| Formula | Functional | Remark | Result |
|---|---|---|---|
| cubic NdB6(111)/hexagonal WC(10-10) junction, lattice match 4 | r2SCAN+rVV10 | - | separation work 3.13 J m⁻²; minimum atom–atom distance between film and substrate 1.54 Å; interfacial contact potential -1.36 eV |
| F-43m GaP(110) on I4/mmm RbAgO(110), fit 2 | r2SCAN+rVV10 | - | separation work 0.354 J m⁻²; minimum atom–atom distance between film and substrate 2.89 Å; potential step due to the interface dipole 1.62 eV |
| ζ-Fe2N-type W2C(010)/hexagonal Ti2AlC(0001) junction | r2SCAN+rVV10 | - | separation work 5.06 J m⁻²; minimum atom–atom distance between film and substrate 2.15 Å |
| rhombohedral KErS2(10-11)/cubic Si(100) junction | r2SCAN+rVV10 | - | separation work 1.05 J m⁻²; minimum atom–atom distance between film and substrate 2.22 Å; potential step due to the interface dipole -2.17 eV |
| P-6m2 TaN(11-20) on P42/n Nb3Si(110) | r2SCAN+rVV10 | - | separation work 4.45 J m⁻²; minimum atom–atom distance between film and substrate 2.29 Å; interfacial contact potential 0.321 eV |
| I4/mmm Ba4Sb2O(001) on P41212 TeO2(100) | r2SCAN+rVV10 | - | separation work 1.42 J m⁻²; minimum atom–atom distance between film and substrate 2.53 Å; potential step due to the interface dipole -0.223 eV |
| hexagonal PtSn(10-10)/cubic ZrOS(110) junction | r2SCAN+rVV10 | this method failed a lab check: work of separation | separation work 1.01 J m⁻² |
| Im-3m Na(100) on P4/mmm TiAlN2(001) [rock salt (100)] | r2SCAN+rVV10 | - | separation work 0.577 J m⁻²; minimum atom–atom distance between film and substrate 2.69 Å; interfacial contact potential 1.01 eV |